La6InSn2 [P-62m], (10-10) surface, 7.5 Å film | r2SCAN meta-GGA | surface formation energy: 0.90 J m-2
Ag15In4Sb [P4/mmm, No. 123], neutral vacant silver site (Va_Ag) (site 4 of 6), 40-atom cell | WC | near-Fermi-level density of states (DOS, window half-width ≈ 0.4 eV): 0.312 states/eV per atom
Ti4O5 [I4/m, No. 87] | PBEsol+DMFT | maximum dynamically screened moment of a d shell in the paramagnetic state: 0.167 Bohr magnetons | largest instantaneous d-electron local moment: 1.435 Bohr magnetons
zircon-type GdVO4, titanium incorporated on the gadolinium sublattice (Ti_Gd), 1 in 6 | r2SCAN meta-GGA | energy of substitution: 3.70 eV